DFT results

According to vdW-DF, Ca2Au2SeTeF2 (space group P4mm) (on the lattice of Ca2Ag2SeTeF2) has a calculated band gap of 0.36 eV.